Crystal & Symmetry & Method & Remark & N(E) within ~0.4 eV of E$_F$ [states/eV per atom] & Spin polarisation of the electronic states near the Fermi level [%] & Largest on-site spin moment [Bohr magnetons] \\
\hline
AgFeMnO$_4$ & Imma & PBEsol & not the ground state & 0.530 & -12.64 & 3.470 \\